First-principles data

- Ti4Mo2Ga3C3 (C2/c): r2SCAN meta-GGA zz component of the Mo electric-field-gradient tensor in its principal axis system 1.94 ×10²¹ V/m², asymmetry parameter of the electric field gradient at Mo 0.53, magnitude of C_Q(Mo) 1.03 MHz, highest Mo NQR frequency 0.295 MHz
- BaSrMn2O5 (P4/mmm): r2SCAN+U zz component of the Ba electric-field-gradient tensor in its principal axis system 6.88 ×10²¹ V/m², asymmetry parameter of the electric field gradient at Ba 0.00, magnitude of C_Q(Ba) 39.3 MHz, highest Ba NQR frequency 19.6 MHz, zz component of the Sr electric-field-gradient tensor in its principal axis system -8.08 ×10²¹ V/m², asymmetry parameter of the electric field gradient at Sr 0.00